optB88-vdW predicts that tetragonal Pt2Ag [I4/mmm, no. 139] has a mean atomic volume of 16.3 Å³ per atom.
BLYP+SOC predicts that Fr2GeCl4 [I4/mmm] has an enthalpy of formation of -1.53 eV atom⁻¹.
HSE06 hybrid DFT gives NaGaSe2 [P-3m1] a calculated energy gap of 1.66 eV.
PBEsol+DMFT gives orthorhombic Hf4Zr2TiCrN4 [Imm2, no. 44] a long-time d-shell moment in the paramagnet (maximum over sites) of 1.733 μB, a max. instantaneous d moment of 2.682 μB and a quasiparticle mass enhancement factor m*/m_b of 1.767.
r2SCAN+D3(BJ) predicts that rhombohedral Li2NaInCl6 [R3, no. 146] (-1.6% biaxial strain in the (10-10) plane) has a mean atomic volume of 21.1 Å³ per atom.
r2SCAN-L predicts that hexagonal ScW2B6 [P6/mmm, no. 191] has an enthalpy of formation of -0.42 eV atom⁻¹.
HSE06 hybrid DFT gives rhombohedral CdIn4As4S [R3m, no. 160] a calculated energy gap of 0.48 eV.
DFT (PBEsol) predicts that orthorhombic ordered PbHf0.5Ti0.5O3 [Imm2, no. 44] has an enthalpy of formation of -2.40 eV atom⁻¹.